First-principles data

Calculations on MgCdZnHgSe4 in Pmm2 (1 + 1 superlattice) with PET-OMAD-S (machine-learned potential) yield a ΔEf of -0.65 eV/atom.

With HSE06, we obtain for Ti6SnPb in Pm-3, No. 200 (m/n superlattice, m = 1, n = 1) a ΔEf of -0.18 eV/atom.